First-principles data

La4AsP3 (space group Pm-3m); HSE06 with spin-orbit coupling; calculated E_gap: 0.0 eV
triclinic uranyl sulphate (space group P-1, No. 2); HSE06; calculated E_gap: 4.3 eV